Au substituting for Ta in amorphous Ru50Ta50, site-averaged by RPBE on r2SCAN geometries (remark: not checked against measurements; a learned potential made the glass; only 2 sites gave a value) → energy of substitution with Au and Ta chemical potentials taken from the bulk elements 0.70 eV
a single Ru adatom on Ru(0001) with Al in a quarter of its top layer by transition-state theory on RPBE with PBEsol's prefactor (remark: not checked against measurements; functionals disagree on its spin; the added element's arrangement is assumed) → site-to-site jump frequency per path along the easiest direction at 25 °C 36 s⁻¹, site-to-site jump frequency per path along the easiest direction at 100 °C 5800 s⁻¹, site-to-site jump frequency per path along the easiest direction at 250 °C 1.9e+06 s⁻¹, site-to-site jump frequency per path along the easiest direction at 400 °C 4.7e+07 s⁻¹
cluster of 4 cobalt atoms on the (101) face of α-cristobalite SiO2 bearing 4.9 silicon-bound CH3 groups per square nanometer, lowest total energy among the structures sampled, no cluster-surface reaction by r2SCAN+rVV10 (remark: this method missed its lab check; rests on an intact structure that is metastable against reacting with the surface) → Eb = [n E_adatom/slab − E_cluster/slab − (n − 1) E_slab]/n 1.53 eV, average energy per atom needed to remove all atoms of the cluster from the surface to vacuum as free atoms 2.08 eV, reaction energy for dissociation into adsorbed fragments of 2 and 2 atoms 2.40 eV
gas-phase dissociative ionization e⁻ + InHMe2 → InHMe⁺ + CH3 + 2 e⁻ by ωB97M-V//ωB97X-D3(BJ) (remark: not checked against measurements) → thermochemical reaction threshold ΔE(0 K) 8.96 eV
Ge–Si bond cleavage in Ge(SiH3)(OH)2-SiH3 (SiGe cluster model) by HF2⁻ and NH4⁺ in aqueous solution, associative route in 1 M pre-associated etchant with 3 extra explicit solvent waters by PBE0-D3(BJ)/SMD//B3LYP-D4 (remark: this method missed its lab check; ωB97M-V's barriers for Ge and SiGe are far above those from measured etch rates) → effective activation Gibbs energy at 25 °C (maximum rise above the lowest preceding minimum, reactants included) 130.0 kJ mol⁻¹, log10 of the Eyring rate constant per bond (s⁻¹) at 25 °C and 1 M preassociated etchant -10.0
peroxide center from intrinsic hole trapping (q = +2) in amorphous indium-gallium-zinc oxide with a metal atom ratio of 3:2:1, on atoms within a few Å of an O site at the top of the valence band, originally bonded to Ga at 1.96 Å, Zn at 1.97 Å, Zn at 2.04 Å, In at 2.32 Å, Fermi level at the conduction band minimum, against the perfect film by HSE06 (remark: a learned potential made the glass; not checked against measurements, and a related check on crystals missed; one site in one model) → defect formation energy, q = +2 2.79 eV
F on O's site in amorphous In-Ga-Zn oxide (In:Ga:Zn = 3:1:1), mean over sites, Fermi level at the conduction band minimum, against ½F2 and ½O2 by HISS (remark: a learned potential made the glass; not checked against measurements; the sites that gave a value needn't be typical; some sites trap no further electrons; some of its traps are shallow in r2SCAN, and may ionise in a larger cell) → defect formation energy, q = -1 0.51 eV
the gas-phase dissociative electron attachment e⁻ + C2N2 → NCC⁻ + N, parent molecule: cyanogen by ωB97M-V//ωB97X-D3(BJ) (remark: not checked against measurements) → thermochemical reaction threshold ΔE(0 K) 5.80 eV
TiN in Fm-3m, in compression along [100], other stresses relaxed by r2SCAN → strain energy at 12% compressive strain 400.7 meV per atom
Mg3Pd in #185, r2SCAN-optimized geometry by HSE06 + Boltzmann transport with a constant mean free path (remark: the same calculation in r2SCAN missed its lab check) → nH(295 K) from the magnitude of the mean Hall coefficient 18.3 ×10²² cm⁻³, Hall mobility per nanometre of carrier mean free path (T = 295 K) 0.279 cm²/Vs
an adatom of Si on free-standing monolayer 2H-MoTe2 by rev-vdW-DF2 (remark: the same atoms are lower as another defect; not checked against measurements) → formation energy when neutral (from diamond-structure Si) 3.26 eV
Li2RhAl in #216 by r2SCAN (remark: not checked against measurements) → squared Drude plasma energy 45.1 eV²
hole-induced peroxide defect in amorphous Ga2O3 (self-trapped holes, net charge +2), on atoms within a few Å of an O site at the top of the valence band, originally bonded to Ga at 1.84 Å, Ga at 1.90 Å by r2SCAN (remark: a learned potential made the glass; not checked against measurements, and a related check on crystals missed; one site in one model; includes a lasting rearrangement of the glass) → (2+/0) defect level below the bottom of the conduction band 2.14 eV, (2+/0) defect level above the top of the valence band 0.15 eV
HfZrO4 in #7, (F_O–V_O) defect complex, polar orthorhombic phase, Hf and Zr in alternate (001) planes, charge +1, on the O site with 2 Hf at 2.12 to 2.24 Å and 2 Zr at 2.15 to 2.26 Å and the O site with 2 Hf at 2.04 to 2.13 Å and 1 Zr at 2.17 Å, atom: O with 2 Hf at 2.11 to 2.15 Å and 2 Zr at 2.18 to 2.23 Å, 2.7 Å from the defect by HSE06 ΔSCF on r2SCAN geometries (remark: such values missed their lab check) → O 1s BE shift referenced to the same crystallographic site in the pristine host 0.36 eV, O 1s binding energy minus its site-averaged value in the defect-free lattice 0.59 eV
gas-phase electron-impact dissociative ionization MoF2(NH2) + e⁻ → F⁺ + MoF(NH2) + 2e⁻ by ωB97M-V//ωB97X-D3(BJ) (remark: not checked against measurements) → thermochemical reaction threshold ΔE(0 K) 22.96 eV
NiRhP in #189, r2SCAN-optimized geometry by HSE06 → a-axis ρ₀λ figure of merit in the constant-mean-free-path approximation 21.0 ×10⁻¹⁶ Ω m², (ρ₀λ)_c, constant mean free path 19.0 ×10⁻¹⁶ Ω m², ρ×λ figure of merit (constant mean free path, from the isotropic average of the conductivity tensor) 20.3 ×10⁻¹⁶ Ω m²